Compound; System; Functional; Remark; Result
atomic O adsorbed on Mo(110) precovered with 2.3 (EtCp) per nm²; 1.75 nm² cell; RPBE//rev-vdW-DF2; the same calculation in rev-vdW-DF2 missed its lab check on clean surfaces; formation energy relative to H₂O(g) and H₂(g) -1.14 eV
zircon-type hafnium silicate; Ag dopant on a Hf site (Ag_{Hf}); HSE06; -; "shortest Ag–O bond length, q = -2 2.16 Å; Ag displacement from the ideal lattice site, charge state -2 0.00 Å; shortest Ag–O bond length, q = -3 2.27 Å; Ag displacement from the ideal lattice site, charge state -3 0.00 Å"
O vacancy near the nitrided SiO₂/4H-SiC interface (polar faces); 0.4 Å into the amorphous SiO2 from interface 1, the Si face, (0001), of 4H-SiC against nitrided SiO2, total charge 0, reaction: Si-Si + HCl → Si-Cl + H-Si; RPBE; "one path at one site in one model; may include a change elsewhere in the stack; not checked against measurements"; "forward reaction barrier 0.88 eV; energy of the transition state relative to the final state 1.60 eV; reaction energy -0.72 eV"
reaction SiCl* → Cl* + Si* on Si-terminated tetragonal WSi2(112) precovered with 14.5 Si per nm²; 1.24 nm² cell; rev-vdW-DF2; "this method missed its lab check on clean surfaces' barriers; the surface itself rearranges; the layer rearranges into a lower form than its reference; the search may have missed a lower arrangement of the layer"; activation energy (Ea) relative to the adsorbed reactant state 0.87 eV
a shorted capacitor of tetragonal (P4mm) PbTiO3 (001) on SrO-ended SrRuO3(001) and under Ir(001); 17 cation planes thick, ending in TiO2, cubic perovskite SrRuO3 and fcc Ir strained to fit the film, abrupt single-domain model, polarized away from the top interface, reached by spontaneous reversal from the opposite polarity; LDA on r²SCAN+rVV10 geometries; "not checked against measurements; carriers spilled into the film in r2SCAN+rVV10, so barriers and fields reflect a pinned band edge, not the interface"; out-of-plane electric field Ez inside the film (negative if antiparallel to P) -1.8 MV/cm
solid Mo(C5H5)(allyl)(CO)2; molecular crystal, space group P21/c, 8 formula units per primitive cell, hypothetical packing copied from the Cr analogue, an ordered model of a disordered crystal; r²SCAN+rVV10//rev-vdW-DF2; "the same calculation in rev-vdW-DF2 missed its lab check on differences between like compounds; melting and decomposition are ignored"; "log₁₀[p_vap(25 °C)/Pa] -1.0; log₁₀[p_vap(75 °C)/Pa] 1.4; log₁₀[p_vap(125 °C)/Pa] 3.1; solid–vapour equilibrium temperature at 1 Torr 368 K"
interstitial hydrogen in amorphous tin zinc oxide (Sn:Zn = 1:2); 154-atom sample no. 6; DD-PBE0 + transition-state theory with r²SCAN prefactors; "a learned potential made the glass; the activation energy is too high, to judge by measurements on In-Ga-Zn oxides"; "log10 D (cm²/s) at 100 °C, q = +1 -17.1; log10 D (cm²/s) at 200 °C, q = +1 -13.6; log10 D (cm²/s) at 300 °C, q = +1 -11.4; log10 D (cm²/s) at 400 °C, q = +1 -9.9"
pyridine adsorbed on α-quartz SiO2(10-10) with 7.6 vicinal silanols per nm²; coverage 0.76 per nm², intact; r²SCAN+rVV10; -; shortest H-bond distance r(H···N), surface O-H donor 1.55 Å
amorphous multicomponent oxide with In, Ga and Zn cations in a mole ratio of 5:1:6; "O atom (bonded to 2 In, 1 Ga and 1 Zn; 3.25 Å from the defect) at an O vacancy (charge 0; the missing O was bonded to 1 In and 3 Zn; nearest metals In at 1.8 Å, Zn at 1.9 Å, Zn at 2.1 Å, Zn at 2.7 Å and Zn at 3.7 Å)"; LAK on r²SCAN geometries; "such values missed their lab check; a learned potential made the glass"; nuclear quadrupole coupling constant C_Q of ¹⁷O 2.58 MHz
an α-In2Se3-type monolayer of AlGaSe3 (Se-Al-Se-Ga-Se from the bottom); the polar form is the one with its fourfold metal below, in the reversed form with its fourfold metal above, on the polar form's lattice; HSE06 on r²SCAN+rVV10 geometries; not checked against measurements; "ΔE relative to the polar phase -370.30 meV per 5-atom cell; voltage of the top-side vacuum with respect to the bottom-side vacuum 1.803 V"
indium zinc oxide (amorphous, 1 In per 1 Zn); nearest metal to an H on metal at an O vacancy holding one H (charge +1); HSE06 ΔSCF on r²SCAN geometries; "not checked against measurements; a learned potential made the glass; some sites include a lasting rearrangement of the glass"; In 3d binding energy shift scatter (1σ, 7 sites where the selected atom is In) 0.30 eV
wurtzite gallium nitride; O dopant on a N site next to a missing Ga atom (O_{N}–v_{Ga}), net spin 2 μB at charge 0 and 1 μB at charge -1; HSE06; the spin is unsure; "transition level ε(0/-) measured from the VBM 1.43 eV; transition level ε(0/-) measured down from the CBM 1.78 eV"
[Mn(C₃H₂O₄)(H₂O)₄]+ (solvent: water); "octahedral, quintet, ligand bound by 2 carboxyl O; ligand, in any protonation state: malonate"; B3LYP-D4/C-PCM with no outer waters; -; "d(O–H) of the most positively charged hydrogen 0.974 Å; zero-point energy 402.5 kJ mol⁻¹; CN of Mn 6"
4H-silicon carbide; Cl dopant on a C site (Cl_{C}), 4H polytype, charge +1, on the C site with 4 Si at 1.88 to 1.90 Å, atom: C with 4 Si at 1.82 to 1.91 Å, 3.1 Å from the defect; PBEsol ΔSCF on r²SCAN geometries; "such values missed their lab check; the ground state's spin is unsure"; "C 1s binding energy shift with respect to the corresponding site in the pristine bulk 0.70 eV; C 1s BE shift referenced to the mean over C sites in the pristine host 0.67 eV"
elementary step *N₂H₄ → 2 *NH₂ on Ru(0001) in the presence of 2.9 preadsorbed PF₃ species per nm²; 1.02 nm² cell; rev-vdW-DF2; this method missed its lab check on clean surfaces' barriers; "activation energy (Ea) relative to the adsorbed reactant state 0.45 eV; Ea,rev (from separately adsorbed products) 1.96 eV; transition-state destabilisation relative to the clean surface, both energies referenced to the gas (positive = less stable) -0.16 eV"
bare monoclinic HfO2(-111); "C atom (bonded to H and 2 C, and to Hf of the surface; one of 3 alike) of intact adsorbed MgCp2, coverage 0.76 per nm²"; r²SCAN+rVV10; partly dissociated, with a bond stretched by over 18%; "d(C–H) 1.08 Å; shortest C-C bond distance 1.41 Å; max. C-C bond distance 1.42 Å; C(adsorbate)-Hf(surface) bond distance 2.69 Å; z − z(top heavy atom of the adsorbate-free surface) 1.4 Å"